First-principles data

crystal & system & theory & remark & result \\
\hline
a-InGaZnO₄ & reaction In-O + NH3 → In-NH2 + H-O of one molecule with one In-O bond, for one 2.09 Å bond chosen for a low-energy transition state, attacked In bonded to 5 O, leaving O bonded to 1 Zn and 2 In at 93° and 132° to that bond & r2SCAN+rVV10 & a learned potential made the glass; other bonds change too; rough, as the saddle's unstable mode wasn't resolved; includes a lasting rearrangement of the glass; a higher saddle may lie on the way & zero-point correction to ETS, with the free gas and the empty glass as reference 0.04 eV \\
amorphous carbon-doped silicon oxide (SiCOH) with a methyl/Si molar ratio of unity (represented by Si₂₂C₂₂O₃₃H₆₆) & reaction Si-O + H2S → Si-SH + H-O of one molecule with one Si-O bond, attack on Si bonded to 3 O and 1 C, cleaving one 1.63 Å bond to O that bridges 2 Si at 132°, site chosen for low TS energy & r2SCAN+rVV10 & the glass is a bond-switching model; rough, as the saddle's unstable mode wasn't resolved & zero-point correction to ETS, with the free gas and the empty glass as reference 0.12 eV \\
amorphous SiO₂ with a surface OH concentration of 4.1 × 10¹⁴ cm⁻² & etch step (*O)3SiF + HCl(g) + NH3(g) → (*O)2SiClF + *OH + NH3(g) (HCl breaking the Si-O back bond, with NH3 as the proton's relay), at the silicon atom that originally has one 1.58 Å Si-F bond and 1.60, 1.61 and 1.63 Å Si-O bonds, losing the 1.63 Å bond, 1.45 nm² per cell & r2SCAN+rVV10 & one patch of a glass that a learned potential made; one site of one small amorphous model; the reference surface relaxed to a lower form; the saddle covers only a later part of the step; the surface is metastable, as it has a lower form & ΔE_ZPE of the transition state vs. separated reactants 0.13 eV \\
borophosphosilicate glass with three B and two P to 14 Si (modelled as Si28B6P4O75) & reaction P-O + HBr → P-Br + H-O of one molecule with one P-O bond, at one 1.58 Å bond picked as typical, with the attacked P bonded to 4 O, and the leaving O to 1 B and 1 P at an angle of 140° to the bond & r2SCAN+rVV10 & the glass is a bond-switching model; the highest of 2 saddles & zero-point correction to ETS, with the free gas and the empty glass as reference 0.02 eV \\